Computed values

Q: What does RPA@r2SCAN give for BaCa3Se4 [Cmmm]?
A: The formation energy is -2.27 eV/atom.